{"compound": "adsorbate-free Ni(111) surface", "system": "ordered monolayer of the phosphonic acid C12H24F3O3P (R-PO(OH)2 → RPO3H* + ½ H2, R = 12,12,12-trifluorododecyl), areal density 3.21 nm⁻², 1-molecule supercell", "method": "optB88-vdW on rev-vdW-DF2 geometries", "remark": "not checked against measurements", "monolayer formation energy per molecule from the uncoated substrate and the vapor (negative values favorable) [eV]": -2.96}
{"compound": "isolated F adatom on the bare InAs(110) surface", "method": "r²SCAN+rVV10", "minimum adatom–In distance at the TS of the lowest-barrier hop [angstrom]": 2.25, "elevation above the unadsorbed surface's outermost atom at the activated state of the easiest hop [angstrom]": 0.19, "atoms-in-molecules (AIM) charge at the saddle point of the minimum-barrier hop [e]": -0.80, "Hirshfeld spin moment (absolute value) of the diffusing adatom at the top of the lowest hopping barrier [μ_B]": 0.00}
{"compound": "Al4Sb3As", "space_group": "P-43m, no. 215", "system": "rhodium-for-aluminum substitution (Rh(Al)), chemically ordered alloy", "method": "DD-RSH-CAM", "distance between Rh and its nearest neighbor As in the +1 charge state [angstrom]": 2.44, "off-center displacement of Rh (charge state +1) [angstrom]": 0.15, "distance between Rh and its nearest neighbor As in the 0 charge state [angstrom]": 2.45, "off-center displacement of Rh (charge state 0) [angstrom]": 0.27, "distance between Rh and its nearest neighbor As in the -1 charge state [angstrom]": 2.48, "off-center displacement of Rh (charge state -1) [angstrom]": 0.06}
{"compound": "hydroxylated α-cristobalite SiO2(101) (single silanols, 4.9 OH/nm²)", "system": "band of the Si-O stretch of OH bonded to Ru and Si (mixed with the bend of CH bonded to two C and Ru; one mode per cell) at the reacting site before the step O-Ru(C5H5)* + H2O + H2O → O-Ru(OH)* + CpH + H2O (earlier: RuCp2 binds at O-H and loses Cp as CpH), 1.6 nm² supercell", "method": "GGA-PBEsol", "remark": "not checked against measurements; rough, from few k-points", "in-plane infrared intensity Ix + Iy per cell [km/mol]": 96}
{"compound": "CH2CH2I adsorbate on Ir(111) precovered with ethylcyclopentadienyl at an areal density of 1.9 nm⁻²", "system": "1.61 nm² surface supercell", "method": "rev-vdW-DF2", "remark": "this method missed its lab check on clean surfaces; the clean surface's cell may differ in width", "shift in adsorption energy vs. the clean surface (positive if weaker) [eV]": 0.28}
{"compound": "interstitial hydrogen in amorphous indium scandium oxide (In:Sc = 5:1)", "method": "DD-PBE0", "remark": "a learned potential made the glass; not checked against measurements", "standard deviation over sites of the lowest single-hop barrier for proton transfer to another O, charge +1 [eV]": 0.26}
{"compound": "MgZn3Se4 (magnesium zinc selenide)", "space_group": "P-43m, no. 215", "system": "interstitial tantalum atom (Ta(i)), chemically ordered alloy", "method": "HSE", "remark": "a lower state may be missing; this method missed its lab check on levels", "emission linewidth at room temperature for hole capture by the +1 charge state [eV]": 0.45}
{"compound": "zinc-blende ZnSe", "system": "vacant zinc site (Vac(Zn)), net spin moment: 1 μB for charge +1, 0 μB for charge 0", "method": "HISS", "remark": "the same atoms are lower as another defect; this method missed its lab check", "transition level ε(0/+) measured from the VBM [eV]": 0.24, "transition level ε(0/+) measured down from the CBM [eV]": 2.62}
{"compound": "polar orthorhombic (Pca21) ZrO2 with C on 1.56% of the anion sites and compensating vacancies on 1.56% of the O sites", "system": "stress-free, Zr32CO62 cell, single domain, axis 1 the long one and 3 along the polarization as counted from fluorite", "method": "r²SCAN+rVV10", "remark": "not checked against measurements", "stiffness coefficient C44 [GPa]": 79, "stiffness coefficient C55 [GPa]": 77, "stiffness coefficient C66 [GPa]": 108}
{"compound": "aqueous oxidation of the Si-P bond of SiH2(OH)-PH2 (a cluster model of phosphorus-doped silicon) by peracetic acid with HF", "system": "stepwise oxidation mechanism, with 3 additional explicit waters, etchant as a preformed complex at 1 M", "method": "ωB97M-V/C-PCM//B3LYP-D4", "remark": "this method missed its lab check; in ωB97M-V/SMD it lies below a neighboring minimum, so is no barrier from that side", "free energy of TS1 (Si–O formation with H transfer) relative to the isolated reactants at 25 °C [kJ mol⁻¹]": 60.7}
{"compound": "Os", "space_group": "P6_3/mmc, no. 194", "system": "Sc impurity", "method": "r²SCAN", "remark": "this method missed its lab check on differences between solutes", "Q_vac (equilibrium, from the most stable site) [eV]": 6.02}
{"compound": "β-Si3N4", "space_group": "P63/m", "system": "C on Si's site next to Ti on Si's site, net spin 1 μB at charge +1 and 0 μB at charge 0, in a metastable form at charge +1", "method": "HISS", "remark": "this method missed its lab check", "transition level ε(0/+) measured from the VBM [eV]": 0.50, "transition level ε(0/+) measured down from the CBM [eV]": 6.13}
{"compound": "amorphous In-Zn-O with In:Zn = 1:2", "system": "O atom (bonded to 1 In and 3 Zn; 2.77 Å from the defect) at interstitial H (charge -1; as H on metal; nearest metals Zn at 1.7 Å, Zn at 1.7 Å, Zn at 2.6 Å, Zn at 2.7 Å and Zn at 2.9 Å)", "method": "r²SCAN", "remark": "such values missed their lab check; a learned potential made the glass; usually not the lowest form at this charge; includes a lasting rearrangement of the glass", "¹⁷O QCC (C_Q) [MHz]": 2.55, "quadrupole asymmetry parameter η": 0.57}
{"compound": "TiSi (titanium silicide)", "space_group": "Pnma, no. 62", "system": "Nb(i) migration, a > c > b", "method": "RPBE on r²SCAN geometries", "remark": "not checked against measurements", "E_int − E_min, with E_int for the true interstitial and E_min for the lowest-energy form, on a host site [eV]": 0.77}
{"compound": "Ag at the (11-24)[1-100] symmetric tilt grain boundary in hcp Ru", "system": "one solute atom per 0.65 nm²", "method": "r²SCAN", "remark": "this method missed its lab check", "minimum segregation energy over all sites, relative to a substitutional site in bulk Ru (negative if bound) [eV]": -1.25}
{"compound": "protonolysis reaction Sn(CH3)3(NH2)(g) + NH3(g) → Sn(CH3)2(NH2)2(g) + CH4(g)", "method": "transition-state theory with Eckart tunneling on r²SCAN-D4//ωB97X-D3(BJ)", "remark": "the same calculation in ωB97M-V missed its lab check on rates", "log10 of the high-pressure-limit rate constant (cm³ molecule⁻¹ s⁻¹) at 100 °C": -33.7, "log10 of the high-pressure-limit rate constant (cm³ molecule⁻¹ s⁻¹) at 200 °C": -29.5, "log10 of the high-pressure-limit rate constant (cm³ molecule⁻¹ s⁻¹) at 300 °C": -26.7, "log10 of the high-pressure-limit rate constant (cm³ molecule⁻¹ s⁻¹) at 400 °C": -24.7}
{"compound": "zincite (ZnO)", "system": "copper–magnesium defect pair (Cu(Zn)–Mg(Zn)), charge +1, spin 1, about C1 symmetry, nucleus: Zn with 4 O at 1.95 to 2.04 Å, 3.31 Å from the atom with the most spin", "method": "PBEsol on HSE06 geometries", "remark": "the isotropic part lacks core polarization", "⁶⁷Zn Fermi contact parameter a [MHz]": -3.22, "b(⁶⁷Zn) (hyperfine convention A∥ = a + 2b) [MHz]": -0.53}
{"compound": "amorphous Ga-Zn-O with Ga:Zn = 2:1", "system": "O atom (bonded to 2 Ga and 1 Zn; to 3 Ga without the defect; 2.49 Å from the defect) at interstitial H (charge -1; as a hydroxyl; nearest metals Zn at 2.3 Å, Ga at 2.4 Å, Zn at 2.9 Å, Ga at 2.9 Å and Ga at 3.1 Å)", "method": "r²SCAN", "remark": "such values missed their lab check; a learned potential made the glass; metals trap two of the electrons; includes a lasting rearrangement of the glass; the sign means little, as η is near 1", "¹⁷O QCC (C_Q) [MHz]": -4.27, "quadrupole asymmetry parameter η": 0.95}
{"compound": "gas-phase reaction of Si(CH3)3(N(CH3)2) with CH3CH2OH giving Si(CH3)3(OCH2CH3) and HN(CH3)2", "method": "ωB97X-D3(BJ)", "d(Si-N) for the reacting bond of reactant 1 [angstrom]": 1.74, "Mayer bond order of the reacting Si-N bond in the first reactant": 1.07, "Si Hirshfeld charge (first reactant) [e]": 0.41, "H–O bond length (reacting bond, second reactant) [angstrom]": 0.96, "Mayer bond order of the reacting H-O bond in the second reactant": 0.98}
{"compound": "W", "space_group": "Im-3m", "system": "randomly placed Zr atoms on W sites, 6.0 per 100 lattice sites, atoms at rest, averaged over directions", "method": "PBEsol + Kubo-Greenwood", "remark": "the extrapolation to zero broadening is over 20% unsure; spin-orbit coupling, which is left out, would probably raise it", "electrical resistivity in the T → 0 limit [μΩ-cm]": 8.5, "ratio of residual resistivity ρ0 to defect content [μΩ cm per % of sites]": 1.4}
{"compound": "Ge(100)-(2×1), with one H on each dimer atom", "system": "C atom (in C5H5Mg; bonded to H, 2 C and Mg; one of 5 alike) of the adsorbed product of the step Ge-H* + MgCp2 → Ge-Mg(C5H5)* + CpH, coverage 0.78 per nm²", "method": "PBEsol ΔSCF on r²SCAN+rVV10 geometries", "remark": "not checked against measurements; the product may have lower forms", "C 1s binding energy minus that of C bonded to H, 2 C and Mg in gaseous MgCp2 [eV]": -0.55}
{"compound": "the gas-phase ligand exchange Si(OCH3)4 + SiH3N(CH3)2 → Si(N(CH3)2)(OCH3)3 + SiH3OCH3", "method": "ωB97X-D3(BJ)", "d(Si–N) of the new bond in the first product [angstrom]": 1.70, "Si-N Mayer BO (bond formed, product 1)": 1.18, "first product's Hirshfeld charge on silicon [e]": 0.53, "d(Si–O) of the new bond in the second product [angstrom]": 1.65, "Mayer bond order of the new Si-O bond in the second product": 1.13, "Hirshfeld partial charge q(Si) in the second product [e]": 0.38}
{"compound": "Nb4N3", "space_group": "I4/mmm", "system": "B trapped at a vacancy of Nb, the lowest of the inequivalent Nb sites, B next to 5 Nb, including the vacancy's formation, B taken from B2H6 with release of H2, removed Nb referred to the pure element", "method": "r²SCAN+rVV10 on rescaled r²SCAN geometries", "remark": "not checked against measurements; a site further from the vacancy may bind it more", "energy of solution ΔE_sol (ZPE not included) [eV]": 1.03, "E_sol incl. r2SCAN ZPE [eV]": 0.70}
{"compound": "ZrSiO4", "space_group": "I41/amd", "system": "vacancy of Zr next to interstitial H, charge -3, atom: Zr with 8 O at 1.98 to 2.44 Å, 3.5 Å from the defect", "method": "HSE06 ΔSCF on r²SCAN geometries", "remark": "such values missed their lab check, which had only other elements", "Zr 3d core-level binding energy shift from the defect-free crystal [eV]": -1.21}
{"compound": "hydroxylated monoclinic HfO2(-111), with 2.3 terminal OH and 2.3 bridging OH per nm²", "system": "surface Hf atom (bonded to H and 6 O; 1.6 Å below the adsorbate-free surface's top heavy atom; one of 2 alike) beside the adsorbed product of the step O-H* + SiH3(NSi2H6) → O-SiH3* + disilazane, coverage 0.76 per nm²", "method": "PBEsol ΔSCF on r²SCAN+rVV10 geometries", "remark": "its lab check passed, but had no case like this; its calibration, in a metal, may not carry over; the product may have lower forms; less sure for a transition metal in a compound", "Hf 4f7/2 core-level binding energy (CLBE, from the surface's pre-adsorption vacuum level, aligned to one measured peak) [eV]": 20.91}
{"compound": "gaseous MoO2Br2", "system": "name: dibromodioxomolybdenum", "method": "binary-encounter-Bethe (BEB) theory on G0W0 levels//ωB97X-D3(BJ)", "remark": "not checked against measurements", "total electron impact ionisation cross-section at 12 eV [Å²]": 0.180, "total electron impact ionisation cross-section at 15 eV [Å²]": 1.98, "total electron impact ionisation cross-section at 20 eV [Å²]": 5.58, "total electron impact ionisation cross-section at 30 eV [Å²]": 10.2, "total electron impact ionisation cross-section at 50 eV [Å²]": 14.0, "total electron impact ionisation cross-section at 70 eV [Å²]": 14.8}
{"compound": "fcc Al Σ5 (001) twist grain boundary containing Cu", "system": "A = 0.80 nm² per solute", "method": "r²SCAN", "remark": "only its sign was checked against measurements", "change in Griffith work of interfacial separation per solute atom (Rice-Wang, negative if embrittling), solute kept at the site where cleavage finds it [eV]": 0.34, "change in ideal work of separation per area, solute remaining where cleavage leaves it [J m-2]": 0.07}
{"compound": "protonolysis reaction GeH4(g) + CH3CH(CH3)OH(g) → GeH3OCH(CH3)2(g) + H2(g)", "method": "PBE0-D3(BJ)//ωB97X-D3(BJ)", "ΔHr(T = 298 K) [kJ mol⁻¹]": -5.8}
{"compound": "a-SiC:H (42 at.% H, Si40C44H60)", "system": "reaction Si-H + CH3OH → Si-OCH3 + H2 of one molecule with one Si-H bond, typical Si–H bond (1.48 Å), Si coordinated by 1 H + 1 C + 2 Si, leaving H bonded to 1 Si", "method": "rev-vdW-DF2 on r²SCAN+rVV10 geometries", "remark": "barely checked against measurements; the glass is a bond-switching model; probably about 0.2 eV too low, to judge by coupled cluster on molecules", "energy of the transition state with respect to the separated reactants (free molecule and glass) [eV]": 2.54, "E_act with respect to the molecule's most favorable state next to the bond [eV]": 2.35}
{"compound": "AlH(CH3)2(ads) → AlH(CH3)(ads) + CH3(ads) on IrAl(110) (Al/Ir termination, Al precoverage 3.9 nm⁻²)", "system": "1.02 nm² surface supercell", "method": "harmonic transition-state theory on RPBE//rev-vdW-DF2", "remark": "the saddle is mainly another motion than the bond's breaking", "log10 of the reactive sticking coefficient at 300 °C": -0.1}
{"compound": "decomposition of SiHCl3* into SiHCl2* and Cl* over Si-terminated C54 TiSi2(111) with N(CH3)2 preadsorbed at 3.7 × 10¹⁴ cm⁻²", "system": "1.36 nm² surface supercell", "method": "harmonic transition-state theory on optB88-vdW//rev-vdW-DF2", "remark": "the same calculation in rev-vdW-DF2 missed its lab check on clean surfaces' barriers; the layer rearranges into a higher form than its reference, and a lower one may exist; the barrier may be too high, as the path starts above the reactants' lowest state; the surface itself rearranges; only an estimate, as no saddle converged", "lg(k_rev/s⁻¹) at 300 °C, site-normalised, unit coverages": -0.9}
{"compound": "volume diffusion of gold in rhodium", "method": "GGA-PBEsol", "remark": "the same calculation in r2SCAN missed its lab check", "migration energy of the Au–vacancy pair on Rh sites [eV]": 2.02}